Computed values

crystal, system, method, remark, result
reaction Ir(MeCp)(chd)* → Ir(cyclo[C(CH2)CHCHCHCH])(chd)* + H* on Ir(111) precovered with 3.7 NH per nm², "1.61 nm² cell, chd: 1,3-cyclohexadiene", harmonic transition-state theory on rev-vdW-DF2, "this method missed its lab check on clean surfaces' barriers; the search may have missed a lower arrangement of the layer; any barrier to entering the layer is left out; may be too fast, as any rise to the separated fragments isn't counted", "log₁₀ of the reaction probability per gas-surface collision at 300 °C, without blocking by the layer -6.0"
reaction Ru(PhEt)(chd)* → Ru(cyclo[CH2CHCHCHCHCH])(PhEt)* + H* on Ru(0001) precovered with 3.8 NH per nm², "1.59 nm² cell, PhEt: ethylbenzene, chd: 1,3-cyclohexadiene", harmonic transition-state theory on rev-vdW-DF2, "this method missed its lab check on clean surfaces' barriers; any barrier to entering the layer is left out; may be too fast, as any rise to the separated fragments isn't counted", "log₁₀ of the reaction probability per gas-surface collision at 300 °C, without blocking by the layer -1.9"
"loss of one Br atom from adsorbed MoO2Br2 to the Mo(110) surface, leaving MoO2Br* and Br*, at a silicon precoverage of 10.7 atoms per nm²", cell cross-section 1.12 nm^2, harmonic transition-state theory on optB88-vdW//rev-vdW-DF2, "the same calculation in rev-vdW-DF2 missed its lab check on clean surfaces' barriers; no saddle, as the path falls straight to the products; may be too fast, as any rise to the separated fragments isn't counted", log10 of the reaction probability per gas-surface collision at 300 °C 0.0
dissociation of adsorbed Al(C2H5)3 into adsorbed Al(C2H5)2 and C2H5 on Al-terminated RuAl(100) with 15.8 preadsorbed O atoms per nm², cell cross-section 1.07 nm^2, harmonic transition-state theory on optB88-vdW//rev-vdW-DF2, "the same calculation in rev-vdW-DF2 missed its lab check on clean surfaces' barriers; the surface itself rearranges; may include a further rebuilding of the surface; may be too fast, as any rise to the separated fragments isn't counted", "log₁₀ of the reaction probability per gas-surface collision at 300 °C, without blocking by the layer 0.0"
reaction H2* → 2 H* on Al-terminated θ-CuAl2(001) precovered with 9.6 Cl per nm², cell cross-section 1.46 nm^2, harmonic transition-state theory on optB88-vdW//rev-vdW-DF2, the same calculation in rev-vdW-DF2 missed its lab check on clean surfaces' barriers; the layer has a lower arrangement that the search missed; the saddle has no imaginary mode on a rigid slab; the surface itself rearranges; may include a further rebuilding of the surface; DFT didn't follow the whole path, "log₁₀ of the reaction probability per gas-surface collision at 300 °C, without blocking by the layer -10.4"
CH3CH2OH* → CH3CHOH* + H* on Rh(111) precovered with 9.9 CO/nm², cell cross-section 1.01 nm^2, harmonic transition-state theory on rev-vdW-DF2, "this method missed its lab check on clean surfaces' barriers; the barrier may be too high, as the path starts above the reactants' lowest state; the barrier may be too low, as DFT didn't follow the whole path; any barrier to entering the layer is left out", "log₁₀ of the reaction probability per gas-surface collision at 300 °C, without blocking by the layer -2.9"
hydrogen transfer to the surface (SiH2Cl2* → SiHCl2* + H*) on Si-terminated C54-TiSi2(111) with an initial Cl adatom density of 10.3 nm⁻², cell cross-section 1.36 nm^2, harmonic transition-state theory on RPBE//rev-vdW-DF2, "the layer has a lower arrangement that the search missed; the surface itself rearranges; counts from the reactant's rearranged layer; the top may be too high, as its layer is in a higher form than the reactant's; may include a further rebuilding of the surface", "log₁₀ of the reaction probability per gas-surface collision at 300 °C, without blocking by the layer -26.0"